V₂Pd₅ (C2/c, No. 15) by HSE06 hybrid DFT → magnetic moment 0.68 μB/atom
Ru₄FeIr₄ (I4/mmm, No. 139), (110) facet, film thickness 11.3 Å by DFT (PBEsol) → magnetic moment 0.21 μB/atom
MgMnP (P4/nmm, No. 129), (100) facet, film thickness 7.4 Å by HSEsol → magnetic moment 1.25 μB/atom
ordered CrAl₀.₅In₀.₅Se₃ (Cm, No. 8) by MS-B86bl → magnetic moment 0.60 μB/atom